When an O vacancy holding one H (charge 0; as H on metal; the missing O was bonded to 2 In and 2 Zn; nearest metals Zn at 1.7 Å, Zn at 1.8 Å, Ga at 2.7 Å, In at 2.7 Å and Ga at 3.3 Å) in amorphous InGaZnO4 (cooled at 270 K/ps) is calculated with DFT-HSE06 (remark: not checked against measurements; a learned potential made the glass; it may ionize in a larger cell), the ΔE vs. the mean of the q+1 and q−1 charge states (state q never stable if ΔE > 0) is 1.26 eV.